cubic Na-Pm-Pt compound NaPmPt4 (F-43m) / r2SCAN meta-GGA / states at Fermi level with spin-orbit coupling: 0.69 per eV per atom
rhombohedral Ta-W-Mo compound Ta2W3Mo2 (R-3m) / r2SCAN meta-GGA / states at Fermi level with spin-orbit coupling: 0.37 per eV per atom
orthorhombic thallium nickel plutonium sulfide TlNiPu2S4 (Cmcm) / r2SCAN meta-GGA / states at Fermi level with spin-orbit coupling: 0.53 per eV per atom
cubic Ca-Ag-Bi compound CaAg4Bi (F-43m) / r2SCAN meta-GGA / states at Fermi level with spin-orbit coupling: 0.41 per eV per atom
tetragonal Mg-Pt-Zn compound MgPt9Zn2 (P4/mmm) / r2SCAN meta-GGA / states at Fermi level with spin-orbit coupling: 0.95 per eV per atom / cohesive energy with spin-orbit coupling: 4.67 eV/atom
orthorhombic Pt-In-Sn compound Pt3In2Sn (Cmcm) / r2SCAN meta-GGA / states at Fermi level with spin-orbit coupling: 0.36 per eV per atom
tetragonal hafnium titanium tin carbide HfTi2SnC (P4/mmm) / r2SCAN meta-GGA / states at Fermi level with spin-orbit coupling: 0.39 per eV per atom
Ni2ScTe3 (P21/m) / r2SCAN+rVV10 / states at Fermi level with spin-orbit coupling: 0.69 per eV per atom